Calculated properties

We ran HSE12s on the (101) surface of Sr$_2$Pd [I4/mcm] (film thickness 7.6 Å) and found that its calculated band gap is 0.0 eV.

We ran HSE06 on the (110) surface of La2O [P4/mmm] (7.7 Å film) and found that its calculated band gap is 0.0 eV.

When the (010) surface of La4Br5Cl [C2/m] (4.0 Å film) is calculated with HSE06, the calculated band gap is 0.7 eV.

When the (010) surface of LiSeAsS [Cm] (film thickness 10.6 Å) is calculated with HSE06, the calculated band gap is 1.5 eV.

In experiments on bulk Cu0.8Ni0.2 (alloy), the band gap is 0 eV (metallic, no gap). We ran HSE06 on the (110) surface of NiCu$_4$ [I4/m] (film thickness 4.0 Å) and found that its calculated band gap is 0.0 eV.

When Nb$_4$AgAu$_3$In$_4$ [Imm2] is calculated with r2SCAN, the calculated band gap is 0.0 eV.

We ran HSEsol+SOC on the (110) surface of ThNiPb [F$\bar{4}$3m] (film thickness 13.9 Å) and found that its calculated band gap is 0.2 eV.

We ran PBEsol on the (10$\bar{1}$0) surface of Sc$_3$RuPt$_2$ [P$\bar{3}$m1] (film thickness 11.8 Å) and found that its calculated band gap is 0.0 eV.

We ran HSE06 on the (100) surface of ordered CuIn$_{0.5}$Al$_{0.5}$Te$_2$ [I$\bar{4}$] (film thickness 6.1 Å) and found that its calculated band gap is 1.5 eV.

When the (100) surface of SrNbIr [P4/nmm] (film thickness 9.1 Å) is calculated with PBEsol, the calculated band gap is 0.0 eV.

When the (010) surface of LiVTiSe$_4$ [Cm] (film thickness 6.9 Å) is calculated with HISS, the calculated band gap is 1.9 eV.

When the (001) surface of La$_2$Rh$_2$Zn [C2/c] (film thickness 7.7 Å) is calculated with PBEsol, the calculated band gap is 0.0 eV.

We ran HSE06 on the (11$\bar{2}$0) surface of In$_4$N$_3$As [P3m1] (film thickness 7.3 Å) and found that its calculated band gap is 0.7 eV.

When SnGeC$_5$Si [I$\bar{4}$] is calculated with HSE06, the calculated band gap is 1.8 eV.

We ran HSE06 on a (001) film of FeF2 (about 10 Å thick, with Br for the outermost F) and found that its calculated band gap is 3.1 eV.

We ran PBEsol+D3(BJ) on the (100) surface of KP [P2$_1$2$_1$2$_1$] (film thickness 15.0 Å) (remark: doubtful: the gap is so narrow that the bands may be crossed or inverted) and found that its calculated band gap is 0.1 eV.

We ran HISS on Hf$_3$Zr$_2$CN$_4$ [I4mm] and found that its calculated band gap is 0.0 eV.

We ran HSE03 on ScRh2Si2 [I4/mmm] and found that its calculated band gap is 0.0 eV.

We ran HISS on TbRu₂P₂ (100) [I4/mmm, tetragonal] (4.0 Å film) (remark: doubtful) and found that its calculated band gap is 0.0 eV.

We ran HISS on TiCr$_2$Te$_6$ [C2/m] and found that its calculated band gap is 0.0 eV.

We ran PBEsol on a (10$\bar{1}$0) slab of SnAs (ca. 10 Å thick, outermost arsenic exchanged for gold) and found that its calculated band gap is 0.0 eV.

We ran HSE06 on CdZnS2 [I-42d] and found that its calculated band gap is 2.5 eV.

When the (10$\bar{1}$0) surface of ScAg$_2$InO$_4$ [P$\bar{3}$m1] (film thickness 8.4 Å) is calculated with PBEsol, the calculated band gap is 0.8 eV.

When the (110) surface of MnCo$_4$Pd [P2/m] (film thickness 4.4 Å) is calculated with HSE06, the calculated band gap is 0.0 eV.